Computed values

rev-vdW-DF2 run on AgBa4Ge(001) surface (C2/c), 9.2 Å film finished: mean density of states in a window of roughly ±0.2 eV centred on EF = 1.033 states/eV per atom
r2SCAN run on Ag3GaSr(100) surface (I4mm), 9.4 Å film (remark: doubtful) finished: mean density of states in a window of roughly ±0.2 eV centred on EF = 0.356 states/eV per atom
r2SCAN run on CoNi5Rh4(110) surface (C2/m), 10.5 Å film finished: mean density of states in a window of roughly ±0.2 eV centred on EF = 0.991 states/eV per atom, spin polarisation near the Fermi level = -60.23 %, maximum site-projected spin moment = 2.240 μB
HSE12s run on Co4PtNi (P6/mmm), (11-20) surface, 8.0 Å film (remark: doubtful: the cells may be in different spin or electronic states, so their differences needn't come from the stated change) finished: mean density of states in a window of roughly ±0.2 eV centred on EF = 0.270 states/eV per atom, spin polarisation near the Fermi level = -8.19 %, maximum site-projected spin moment = 2.516 μB
PBEsol run on Mo4V3 (I4/mmm) finished: mean density of states in a window of roughly ±0.2 eV centred on EF = 0.582 states/eV per atom, VRH shear modulus G = 89.15 GPa, aggregate Young's modulus Y (VRH) = 238.9 GPa, elastic stiffness c11 = 438.2 GPa, elastic stiffness c12 = 148.0 GPa, elastic stiffness c13 = 158.2 GPa
LDA run on Zr4Zn3Al (P4/mmm), (110) surface, 4.3 Å film finished: mean density of states in a window of roughly ±0.2 eV centred on EF = 1.362 states/eV per atom
PBEsol run on MnMo2V6(010) surface (C2/m), 4.3 Å film finished: mean density of states in a window of roughly ±0.2 eV centred on EF = 1.557 states/eV per atom
MS-PBEl run on Pd2Y3(100) surface (P4/mbm), 7.7 Å film finished: mean density of states in a window of roughly ±0.2 eV centred on EF = 1.092 states/eV per atom
PBEsol run on Sn3Y5(101) surface (I4/mcm), 5.4 Å film finished: mean density of states in a window of roughly ±0.2 eV centred on EF = 1.286 states/eV per atom
r2SCAN+SOC run on LaMgSn(100) surface (I4/mmm), 6.8 Å film (remark: doubtful) finished: mean density of states in a window of roughly ±0.2 eV centred on EF = 0.878 states/eV per atom
PBEsol run on MoV3, thin film exposing the (100) face, about 9 Å thick ({100} on the underlying cubic axes) finished: mean density of states in a window of roughly ±0.2 eV centred on EF = 1.466 states/eV per atom
r2SCAN+D3(BJ)-ATM run on Sc5S2 (C2/c), (001) surface, 9.3 Å film finished: mean density of states in a window of roughly ±0.2 eV centred on EF = 1.195 states/eV per atom
BEEF-vdW run on MgSc4PtCu2 (R-3m) finished: mean density of states in a window of roughly ±0.2 eV centred on EF = 0.820 states/eV per atom
GAM run on CGeV2 MAX phase(11-20) surface, 7.4 Å film finished: mean density of states in a window of roughly ±0.2 eV centred on EF = 0.844 states/eV per atom
GAM run on Rh8W (I4/mmm) finished: mean density of states in a window of roughly ±0.2 eV centred on EF = 1.063 states/eV per atom
optB88-vdW run on Pd2Ta(001) surface (I4/mmm), 8.4 Å film finished: mean density of states in a window of roughly ±0.2 eV centred on EF = 0.961 states/eV per atom